DFT results

With PBEsol, we obtain for trigonal YScGaN3 (P3m1) an atomic volume of 12 Å3/atom.